Calculated properties

Within DFT (PBE), a nanosheet of molybdenum ditelluride (biaxial in-plane strain ε = -2.4%) is found to have a calculated smallest direct gap of 1.290 eV.

Within DFT (PBE), ordered Cd0.375Zn0.625S0.625Se0.375 (Cm, #8) (uniaxial strain ε = -0.8% along [010]) is found to have a mean electron mass of 0.12 electron masses.